First-principles data

formula  space group  case  expt.  functional  result
rock-salt SnTe  Fm-3m  -  band gap 0.3 eV (rock-salt, 0 K, direct)  vdW-DF3-opt2  computed band gap Eg 0.0 eV
ZrTiTe4  P2/m  -  -  r2SCAN+rVV10  theoretical density 6.18 g/cm^3; signed distance to the hull of all other phases (positive above) 15 meV atom⁻¹; E_coh 4.41 eV/atom; total DOS at the Fermi energy 0.33 per eV per atom
Zr3Nb2Sn3B  P63/mcm  -  -  DFT-r2SCAN  E_form -0.7 eV/atom
orthorhombic USrO4  Cmmm, no. 65  -  -  DFT-HSE06  computed band gap Eg 3.9 eV
Nb3Sb  Pm-3n  no spin  Nb3Sb (β-W, Pm-3n): density 9.126 g/cm³  DFT-r2SCAN  theoretical density 9.03 g/cm^3; E_coh 5.82 eV/atom; total DOS at the Fermi energy 0.332 per eV per atom
cubic GaMnH3  Pm-3m, no. 221  -  -  DFT-r2SCAN  average volume per atom 10 Å³ per atom
tetragonal BiCuBaAs  I4/mmm, no. 139  wavelength: 555, thickness: 10  -  r2SCAN, from the optical spectrum  free-carrier plasma energy 5.34 eV
orthorhombic HgAg2Y  Pmmn, no. 59  -  -  r2SCAN+rVV10  E_form -0.3 eV/atom